DFT results

Formula	Space group	Functional	Magnitude of the valence-band spin splitting [meV]	α (VB spin splitting) [eV Å]	Spin-orbit-induced spin splitting in the conduction band [meV]	Conduction-band spin-splitting coefficient α [eV Å]
monoclinic Zn2Ba2AsPO	#8	r2SCAN with spin–orbit coupling	0.00	0.09	0.00	0.05
monoclinic AgRbI4	#12	r2SCAN with spin–orbit coupling	0.00	0.00	0.00	0.00
rhombohedral LaKO2	#166	r2SCAN with spin–orbit coupling	0.00	0.00	0.00	0.00
C17H15N3OS	P-1	r2SCAN with spin–orbit coupling	0.00	0.00	0.00	0.00